Simulation summary

| Compound | System | Functional | Remark | Result |
|---|---|---|---|---|
| Si3H8* dissociation to SiH3SiH2SiH2* + H* on the Ni/Si termination of NiSi(111), Cp-precovered at 1.9 nm⁻² | surface cell area 1.54 nm² | RPBE//rev-vdW-DF2 | getting through the layer probably has a higher barrier; the reactant is unbound in this method, so this means little | activation barrier from the adsorbed reactant 0.24 eV |
| the reaction Zr(CH3)CpCl2* → ZrCpCl2* + CH3* on Al-terminated D023-ZrAl3(110) | - | RPBE//rev-vdW-DF2 | - | activation barrier from the adsorbed reactant 0.00 eV |
| Si2Cl6* → 2 SiCl3* reaction on silicon-terminated NiSi2(111) carrying a 5.2 nm⁻² CO precoverage | surface cell area 1.15 nm² | rev-vdW-DF2 | this method missed its lab check on clean surfaces' barriers; only an estimate, as no saddle converged | activation barrier from the adsorbed reactant 1.10 eV; energy of the transition state relative to the gas-phase reactant 0.48 eV |
| reaction Al(N(CH3)2)3I* → Al(N(CH3)2)2I* + N(CH3)2* on Al/Cu-terminated η2-CuAl(001) (axes b < c < a) | - | rev-vdW-DF2 | this method missed its lab check; DFT didn't follow the whole path | activation barrier from the adsorbed reactant 0.81 eV |